DFT results

Compound & Space group & Method & V/N [Å³ per atom] \\
\hline
Ga2Sc3N5 & C2/m & HSE06 & 11 \\
ZrInSe & P4/nmm & SCAN+rVV10 & 22 \\